| Crystal | Space group | Theory | Result |
|---|---|---|---|
| LiBe2AlP2Se | P63 | DFT-r2SCAN | D_calc 2.83 g/cc; energy relative to the most stable decomposition products 87 meV per atom; cohesive energy 3.84 eV/atom |
| Au2ZnO4 | P2/m, No. 10 | the learned potential PET-MAD, at its own relaxed structure and not DFT's | MLIP-relaxed volume 13.89 Å3/atom; E_f (MLIP energies, MLIP-relaxed geometries) -0.517 eV/atom; energy relative to competing phases from a machine-learning potential at its own optimized geometries 81 meV per atom |
| PoBr3 | P-1, No. 2 | r2SCAN+rVV10 | average volume per atom 34.9 Å3/atom |
| Ca2TiVN4 | P21/m | DFT-r2SCAN | D_calc 3.78 g/cc; energy relative to the most stable decomposition products 71 meV per atom; cohesive energy 5.56 eV/atom; total DOS at the Fermi energy 0.09 per eV per atom |
| BiCdLi | Pnma, No. 62 | r2SCAN+rVV10 | bulk modulus B_0 30 GPa |
| NiAl3SiN5 | P42mc | DFT-r2SCAN | D_calc 3.92 g/cc; energy relative to the most stable decomposition products 124 meV per atom; cohesive energy 5.56 eV/atom |
| TiBeLiF7 | P2_13, No. 198 | a learned potential, Reuss's bound at 300 K, on a structure that the potential relaxed and DFT didn't | Reuss bulk modulus at 300 K from a machine-learning interatomic potential 27.3 GPa |
| ThMn3Au2 | P6/mmm | DFT-r2SCAN | bulk modulus B_0 104 GPa |